Simulation summary

When reidite (ZrSiO$_{4}$) (space group I4$_{1}$/a, no. 88) (at a pressure of 8 GPa) is calculated with DFT-r2SCAN, the median energy of the optical transitions is 10.20 eV.
We ran DFT-PBEsol on ordered HfTa$_{0.5}$Nb$_{0.5}$Cr$_{4}$ (space group P$\bar{4}$m2, no. 115) and found that its volume is 13.9 Å³ per atom.